Computed values

According to r2SCAN, the scandium palladium germanide Sc3Pd2Ge4 in C2/m has a second-order elastic constant C46 of 0.7 GPa. At the r2SCAN+rVV10 level, C10H19NO6 in P1 shows a second-order elastic constant C24 of 3.6 GPa, a second-order elastic constant C25 of 3.2 GPa, a second-order elastic constant C26 of -2.4 GPa, a second-order elastic constant C34 of 6.7 GPa, a second-order elastic constant C35 of 8.4 GPa and a second-order elastic constant C36 of 1.5 GPa. At the r2SCAN level, barium hexafluorohafnate (BaHfF6) in Cmme shows a second-order elastic constant C44 of 59.8 GPa, a second-order elastic constant C55 of 21.9 GPa and a second-order elastic constant C66 of 19.1 GPa. According to r2SCAN, the Nb-V-Mn compound Nb3VMn8 in P1 has a second-order elastic constant C45 of 2.8 GPa, a second-order elastic constant C46 of -0.9 GPa and a second-order elastic constant C56 of -2.6 GPa.